{"formula": "Ta6CN2", "sg": "P312, no. 149", "xc": "DFT-PBEsol", "unit cell dimension a [Å]": 5.298, "cell parameter along the c axis [Å]": 4.907}
{"formula": "lithium hexafluorobismuthate", "sg": "R-3, no. 148", "case": "point defect Mo_Bi, 1 in 4", "xc": "DFT-PBE", "net magnetic moment of the simulation cell (spin only) [μB]": 0.922, "highest spin moment of any atom [μB]": 0.274}